Calculated properties

According to r2SCAN+D4, K3ClBr2 [P-3m1] (at 1.5 GPa) has a calculated smallest direct gap of 5.411 eV.